## Li$_{2}$CoSn$_{3}$O$_{8}$ (space group #166)
r²SCAN results
volume: 12 Å^3/atom

## Sr3Al2O6 (space group R-3c)
r2SCAN+rVV10 results
volume: 15 Å^3/atom